Q: What does r²SCAN+rVV10 give for MeOH adsorbed on hydroxylated monoclinic ZrO2(-111), with 4.5 bridging OH per nm² (coverage 0.75 per nm², intact) (remark: a bond of the surface opens)?
A: The shortest adsorbate–surface O–Zr distance is 2.23 Å, the shortest hydrogen bond (O-H···O), adsorbate H to acceptor is 1.45 Å, the largest O-H bond length change upon adsorption is 0.097 Å, the largest C-O bond length change upon adsorption is 0.007 Å and the largest C-H bond length change upon adsorption is 0.004 Å.